DFT results

r²SCAN shifted to the HSE06 gap predicts that Rb₂Pa₂O₅F₂ [I4/mmm, No. 139] has an onset of direct absorption at 1 per μm of 5.27 eV, a theoretical onset above band gap of 0.55 eV, an onset of direct absorption at 10 per μm of 5.53 eV, a direct absorption at 589 nm of 0.00 per μm and an efficiency of an ideal solar cell 0.5 μm thick by direct absorption of 0.0 %. r²SCAN+rVV10 shifted to the HSE06 gap gives C8H10N8O2 [P21/c] an onset of direct absorption at 1 per μm of 3.87 eV, a theoretical onset above band gap of 0.00 eV, an onset of direct absorption at 10 per μm of 3.91 eV, a direct absorption at 589 nm of 0.00 per μm and an efficiency of an ideal solar cell 0.5 μm thick by direct absorption of 0.1 %. r²SCAN shifted to the HSE06 gap predicts that Sr3Tc2O7 [I4/mmm] has an onset of direct absorption at 1 per μm of 3.27 eV, a theoretical onset above band gap of 0.30 eV, an onset of direct absorption at 10 per μm of 3.39 eV, a direct absorption at 589 nm of 0.00 per μm and an efficiency of an ideal solar cell 0.5 μm thick by direct absorption of 2.2 %. r²SCAN shifted to the HSE06 gap gives SrSeO₃ [Pnma, No. 62] an onset of direct absorption at 1 per μm of 5.41 eV, a theoretical onset above band gap of 0.10 eV, an onset of direct absorption at 10 per μm of 5.49 eV, a direct absorption at 589 nm of 0.00 per μm and an efficiency of an ideal solar cell 0.5 μm thick by direct absorption of 0.0 %. r²SCAN+U shifted to the HSE06 gap predicts that Rb₃Pb₂CoF₉ [P3̄m1, No. 164] has an onset of direct absorption at 1 per μm of 5.23 eV, a theoretical onset above band gap of 0.38 eV, an onset of direct absorption at 10 per μm of 5.63 eV, a direct absorption at 589 nm of 0.00 per μm and an efficiency of an ideal solar cell 0.5 μm thick by direct absorption of 0.0 %. r²SCAN+U shifted to the HSE06 gap predicts that Rb₃CeBr₆ [P2₁/c, No. 14] has an onset of direct absorption at 1 per μm of 6.31 eV, a theoretical onset above band gap of 1.46 eV, an onset of direct absorption at 10 per μm of 7.25 eV, a direct absorption at 589 nm of 0.00 per μm and an efficiency of an ideal solar cell 0.5 μm thick by direct absorption of 0.0 %. r²SCAN shifted to the HSE06 gap predicts that LiPbYF₆ [P3̄1c, No. 163] has an onset of direct absorption at 1 per μm of 6.85 eV, a theoretical onset above band gap of 0.06 eV, an onset of direct absorption at 10 per μm of 7.02 eV, a direct absorption at 589 nm of 0.00 per μm and an efficiency of an ideal solar cell 0.5 μm thick by direct absorption of 0.0 %. r²SCAN shifted to the HSE06 gap+SOC gives TlZnBr₃ [P1, No. 1] an onset of direct absorption at 1 per μm of 4.10 eV, a theoretical onset above band gap of 0.13 eV, an onset of direct absorption at 10 per μm of 4.42 eV, a direct absorption at 589 nm of 0.00 per μm and an efficiency of an ideal solar cell 0.5 μm thick by direct absorption of 0.0 %. r²SCAN+U shifted to the HSE06 gap predicts that Rb₆NiSi₂O₈ [P1̄, No. 2] has an onset of direct absorption at 1 per μm of 5.34 eV, a theoretical onset above band gap of 0.97 eV, an onset of direct absorption at 10 per μm of 5.84 eV, a direct absorption at 589 nm of 0.00 per μm and an efficiency of an ideal solar cell 0.5 μm thick by direct absorption of 0.0 %. r²SCAN+rVV10 shifted to the HSE06 gap predicts that TlAlBr₄ [P2/c, No. 13] has an onset of direct absorption at 1 per μm of 5.18 eV, a theoretical onset above band gap of 0.22 eV, an onset of direct absorption at 10 per μm of 5.46 eV, a direct absorption at 589 nm of 0.00 per μm and an efficiency of an ideal solar cell 0.5 μm thick by direct absorption of 0.0 %. r²SCAN shifted to the HSE06 gap gives BaCu₂F₈ [I4̄, No. 82] an onset of direct absorption at 1 per μm of 4.05 eV, a theoretical onset above band gap of 0.03 eV, an onset of direct absorption at 10 per μm of 4.21 eV, a direct absorption at 589 nm of 0.00 per μm and an efficiency of an ideal solar cell 0.5 μm thick by direct absorption of 0.0 %. r²SCAN+rVV10 shifted to the HSE06 gap gives Ba₂Sr₃CaS₆ [C2/m, No. 12] an onset of direct absorption at 1 per μm of 3.63 eV, a theoretical onset above band gap of 0.35 eV, an onset of direct absorption at 10 per μm of 3.87 eV, a direct absorption at 589 nm of 0.00 per μm and an efficiency of an ideal solar cell 0.5 μm thick by direct absorption of 0.7 %.